{"formula": "Cs4Br3Cl", "sg": "Cmmm", "xc": "r2SCAN+rVV10", "formation energy [eV/atom]": -2.1}